DFT results

We ran EAM (force field) on TiPtAu<sub>2</sub> intermetallic (space group Cmcm) and found that its lowest zone-centre optic mode frequency (negative when imaginary) is 47.47 cm-1. We ran PBEsol on potassium actinium telluride (KAcTe<sub>2</sub>) (space group R-3m) and found that its mean clamped-ion dielectric constant is 5.987, its isotropically averaged refractive index n(λ → ∞) is 2.447 and its optical anisotropy Δn (n<sub>e</sub> − n<sub>o</sub>) is -0.346.